First-principles data

Rb2HfCl2I4 (space group C2/m) (-1% uniaxial strain along [100]) was studied in r2SCAN, where its volume equals 38 Å³/atom.

Within r2SCAN, CuZn6 (space group Fm-3m) is found to have a volume of 15 Å³/atom.